Simulation summary

We ran WC on an Al_Rh center in L12 TaRh3 (8.33% Al) and found that its density of states within about 0.4 eV of the Fermi level is 0.521 states/eV per atom. We ran vdW-DF2 on a Mg_In center in Zr6AgIn (Pm-3) (1 in 4) and found that its density of states within about 0.4 eV of the Fermi level is 1.081 states/eV per atom. We ran HISS on Mg3La3PdAu2 (P31m) and found that its density of states within about 0.4 eV of the Fermi level is 0.707 states/eV per atom. When TiMoSe2Te2 (P3m1) is calculated with LDA+SOC, the density of states within about 0.4 eV of the Fermi level is 0.431 states/eV per atom. We ran mBEEF on a Pt_Pd center (9-fold site) in CaPd4Al6 (P-6m2) (1 in 12) and found that its density of states within about 0.4 eV of the Fermi level is 0.337 states/eV per atom. We ran DFT-PBEsol on a v_W^{0} center (next to 2 Ti and 12 W) in Ti3W5 (C2/m) (24-atom cell) and found that its density of states within about 0.4 eV of the Fermi level is 1.125 states/eV per atom. We ran DFT-r2SCAN on a Mg_Zn^{0} center in MgIrZn (C2/m) (36-atom cell) and found that its density of states within about 0.4 eV of the Fermi level is 0.519 states/eV per atom. When a neutral N interstitial in Zn2Ga (I4/mmm) (27-atom cell) is calculated with DFT-HSE06, the density of states within about 0.4 eV of the Fermi level is 0.221 states/eV per atom. We ran DFT-PBEsol on La4Ni8AgAuSb6 (I-42m) and found that its density of states within about 0.4 eV of the Fermi level is 0.574 states/eV per atom and its energy of mixing from La2Ni4AuSb3 and La2Ni4AgSb3 in the P-4m2 structure is -0.514 meV/atom. When AlB2-type UB2 is calculated with r2SCAN-L, the density of states within about 0.4 eV of the Fermi level is 1.035 states/eV per atom. We ran DFT-HSE06 on Pb substituting for In in InAl5N5As (P3m1) (1 in 4) and found that its density of states within about 0.4 eV of the Fermi level is 0.061 states/eV per atom. We ran TM on C14 Be2W (P63/mmc) and found that its density of states within about 0.4 eV of the Fermi level is 0.239 states/eV per atom. When an Y_Cr center in C11b Cr2Al (1 in 18) is calculated with DFT-PBEsol, the density of states within about 0.4 eV of the Fermi level is 0.810 states/eV per atom. We ran DFT-HSE06 on tetragonal TiIr and found that its density of states within about 0.4 eV of the Fermi level is 0.615 states/eV per atom. We ran vdW-DF2 on a neutral Mg-on-Ag antisite in Mg2Au2Ag (P4/mbm) (30-atom cell) and found that its density of states within about 0.4 eV of the Fermi level is 0.339 states/eV per atom. When an I_Se center (next to 3 Cr and 1 Ni) in InCr4NiSe8 (I-4m2) (1 in 16) is calculated with DFT-r2SCAN (remark: doubtful), the density of states within about 0.4 eV of the Fermi level is 0.280 states/eV per atom, the spin polarisation near the Fermi level is 91.42 %, the net spin moment of the cell is 22.96 μB and the largest spin moment on one atom is 3.206 μB.